1. SrYCuSeTe2 (Cmcm), Bi substitutional on Te (Bi_Te), 1 in 12: r2SCAN cell length a 4.265 angstrom, cell parameter along the b axis 14.41 angstrom, lattice constant c 10.83 angstrom, average distance from the dopant atom to the nearest neighboring atom 2.684 angstrom, relative change in volume per atom -0.025 %
2. CsBeBr3 (Cmc21): r2SCAN cell length a 7.538 angstrom, cell parameter along the b axis 14.22 angstrom, lattice constant c 6.286 angstrom, ρ 3.761 g/cm^3, ⟨d_NN⟩ 2.471 angstrom, min. internuclear distance 2.148 angstrom
3. CdHg2ZnTe4 (R3m): r2SCAN cell length a 4.566 angstrom, lattice constant c 44.80 angstrom
4. IrCo2Al3 (P4/mmm), Mn substituting for Ir, 1 in 4: PBEsol cell length a 2.874 angstrom, lattice constant c 8.652 angstrom, ⟨d_NN⟩ (dopant site, 14-fold coordination) 2.690 angstrom, relative change in volume per atom -0.765 %
5. Pt4S5Te3 (Pm): r2SCAN+rVV10 cell length a 6.448 angstrom, cell parameter along the b axis 3.739 angstrom, lattice constant c 10.49 angstrom
6. PdAg2 (Pnma): r2SCAN cell length a 7.745 angstrom, cell parameter along the b axis 2.804 angstrom, lattice constant c 9.188 angstrom
7. CuHg2GaTe4 (I-42m), P substitutional on Te (P_Te), 1 in 16: r2SCAN cell length a 6.188 angstrom, lattice constant c 12.72 angstrom, ⟨d_NN⟩ (dopant site, 4-fold coordination) 2.384 angstrom, relative change in volume per atom -2.462 %
8. PbCd5Se6 (R3), S substituting for Se (site 2 of 4), 1 in 24: r2SCAN cell length a 7.703 angstrom, lattice constant c 21.16 angstrom, ⟨d_NN⟩ (dopant site, 4-fold coordination) 2.611 angstrom, relative change in volume per atom -0.514 %